- LaYNi₂P₂ (P3̄m1): r2SCAN absorption of a small sphere in water (400 to 700 nm) 18 μm²/μm³, absorption of a small sphere in water (700 to 1350 nm) 7.6 μm²/μm³
- Pd₂Pt₉Sb (P4/mmm): r2SCAN absorption of a small sphere in water (400 to 700 nm) 13 μm²/μm³, absorption of a small sphere in water (700 to 1350 nm) 2.7 μm²/μm³
- Sr₂Ir₃Ge (R3̄m): r2SCAN absorption of a small sphere in water (400 to 700 nm) 21 μm²/μm³, absorption of a small sphere in water (700 to 1350 nm) 4.0 μm²/μm³
- Ca₂AgSi₃ (Fmmm): r2SCAN absorption of a small sphere in water (400 to 700 nm) 10 μm²/μm³, absorption of a small sphere in water (700 to 1350 nm) 5.8 μm²/μm³
- Ti₂FeCo₃ (R3̄m): r2SCAN absorption of a small sphere in water (400 to 700 nm) 11 μm²/μm³, absorption of a small sphere in water (700 to 1350 nm) 3.7 μm²/μm³
- SrNiSn₃ (I4mm): r2SCAN absorption of a small sphere in water (400 to 700 nm) 15 μm²/μm³, absorption of a small sphere in water (700 to 1350 nm) 4.7 μm²/μm³
- Pd₂In₂Bi (P4/mbm): r2SCAN absorption of a small sphere in water (400 to 700 nm) 15 μm²/μm³, absorption of a small sphere in water (700 to 1350 nm) 2.9 μm²/μm³
- SrYAuSi₃ (Fmmm): r2SCAN absorption of a small sphere in water (400 to 700 nm) 13 μm²/μm³, absorption of a small sphere in water (700 to 1350 nm) 5.8 μm²/μm³
- Sc₄SiS₂ (Cmcm): r2SCAN absorption of a small sphere in water (400 to 700 nm) 19 μm²/μm³, absorption of a small sphere in water (700 to 1350 nm) 9.3 μm²/μm³
- AuGaGe (F4̄3m): r2SCAN absorption of a small sphere in water (400 to 700 nm) 11 μm²/μm³, absorption of a small sphere in water (700 to 1350 nm) 4.6 μm²/μm³
- YMg₂Ga₆ (P6/mmm): r2SCAN absorption of a small sphere in water (400 to 700 nm) 9.8 μm²/μm³, absorption of a small sphere in water (700 to 1350 nm) 3.2 μm²/μm³
- ScRh5 (Cmmm): r2SCAN absorption of a small sphere in water (400 to 700 nm) 9.8 μm²/μm³, absorption of a small sphere in water (700 to 1350 nm) 2.5 μm²/μm³
- La₂Zr₃Zn₂ (R3m): r2SCAN absorption of a small sphere in water (400 to 700 nm) 13 μm²/μm³, absorption of a small sphere in water (700 to 1350 nm) 3.9 μm²/μm³
- Ba₂Zn₃In₄Ga (P4̄m2): r2SCAN absorption of a small sphere in water (400 to 700 nm) 15 μm²/μm³, absorption of a small sphere in water (700 to 1350 nm) 6.5 μm²/μm³
- TiRhIn (P4/mmm): r2SCAN absorption of a small sphere in water (400 to 700 nm) 11 μm²/μm³, absorption of a small sphere in water (700 to 1350 nm) 4.7 μm²/μm³
- ScTa2Ir9 (P4/mmm): r2SCAN absorption of a small sphere in water (400 to 700 nm) 7.2 μm²/μm³, absorption of a small sphere in water (700 to 1350 nm) 4.8 μm²/μm³
- Y₃Au₄Al₄ (Immm): r2SCAN absorption of a small sphere in water (400 to 700 nm) 24 μm²/μm³, absorption of a small sphere in water (700 to 1350 nm) 6.3 μm²/μm³
- TaTe₃ (P2₁/m): r²SCAN+rVV10 absorption of a small sphere in water (400 to 700 nm) 14 μm²/μm³, absorption of a small sphere in water (700 to 1350 nm) 5.8 μm²/μm³
- SrCaB₁₂ (P4/mmm): r2SCAN absorption of a small sphere in water (400 to 700 nm) 3.0 μm²/μm³, absorption of a small sphere in water (700 to 1350 nm) 0.04 μm²/μm³
- Ag2Ta3TeS6 (Amm2): r2SCAN absorption of a small sphere in water (400 to 700 nm) 8.7 μm²/μm³, absorption of a small sphere in water (700 to 1350 nm) 2.0 μm²/μm³
- La3Ni2Si3 (Cmcm): r2SCAN absorption of a small sphere in water (400 to 700 nm) 16 μm²/μm³, absorption of a small sphere in water (700 to 1350 nm) 6.4 μm²/μm³
- Sc3PdAl3Sn2 (P-62m): r2SCAN absorption of a small sphere in water (400 to 700 nm) 13 μm²/μm³, absorption of a small sphere in water (700 to 1350 nm) 4.5 μm²/μm³
- Ca₂Rh₄SnGe₃ (P4̄m2): r2SCAN absorption of a small sphere in water (400 to 700 nm) 25 μm²/μm³, absorption of a small sphere in water (700 to 1350 nm) 5.4 μm²/μm³
- Sr₂Ca₂Ag₁₅ (R3̄m): r2SCAN absorption of a small sphere in water (400 to 700 nm) 44 μm²/μm³, absorption of a small sphere in water (700 to 1350 nm) 2.9 μm²/μm³